DFT (PBEsol) run on Hf₂TiSiO₈ (space group No. 3) finished: mean separation ⟨d⟩ between titanium and its 6 closest neighbors = 1.972 Å, mean separation ⟨d⟩ between silicon and its 6 closest neighbors = 1.819 Å